clean tungsten (110) surface, reaction HfI4 → HfI4* (between the inhibitors) at a full inhibitor layer of (dimethylamino)trimethylsilane (bound by SiMe3(NMe2) → SiC5H14N* + ½ H2; 2.0 per nm²), lateral cell area 1.48 nm², under 10 Pa of gas
functional: transition-state theory on optB88-vdW//r2SCAN+rVV10
remark: not checked against measurements; from a constrained structure, not a true saddle; other bonds change too; the inhibitors move aside, over an unknown barrier; the top may be a constrained point on the way into the layer; with estimated vibrations
log10 of the backward rate constant (s⁻¹) at 250 °C: -4.7